Computed values

PBE gives TaTi2RuSi4 (Pmmm) a density of states within about 0.2 eV of the Fermi level of 0.650 states/eV per atom. HSE06 gives rhombohedral scandium orthoaluminate (R32) ((11-20)-plane biaxial strain: +1.5%) a calculated smallest direct gap of 6.443 eV. LDA gives triclinic Ge1 N4 O2 Si2 Ti1 (P1) (uniaxially strained by +2% along [010], zero transverse strain) a calculated smallest direct gap of 2.453 eV. PBEsol predicts that orthorhombic Fe2 Mn1 Ni5 Pd4 (Pmm2) ((100)-plane biaxial strain: -1.2%) has a lattice constant a of 3.734 Å, a lattice constant b of 3.646 Å, a lattice constant c of 10.71 Å, a density of 10.09 g/cm³, a mean distance to the nearest neighbour of 2.498 Å and a shortest distance from Mn to its first shell of neighbours of 2.556 Å.